Ni₂Pd₆Ag in P-6m2 by r2SCAN+SOC → magnetic anisotropy constant K -0.23 MJ/m³, magnetocrystalline energy -0.093 meV per magnetic atom